## InGaZnO4 quenched into the amorphous state at 3 K ps⁻¹, O atom (bonded to 1 In, 1 Ga and 1 Zn; 2.80 Å from the defect) at an O vacancy holding one H (charge -1; as H on metal; the missing O was bonded to 2 Ga and 1 Zn; nearest metals Zn at 1.4 Å, Ga at 1.4 Å, Ga at 2.0 Å, Zn at 3.4 Å and Zn at 3.7 Å)
LAK on r²SCAN geometries results
remark: such values missed their lab check; a learned potential made the glass; it may ionize in a larger cell; metals trap two of the electrons, and in HSE06 such forms are almost never as stable as charge +1
NQCC C_Q for ¹⁷O: 5.06 MHz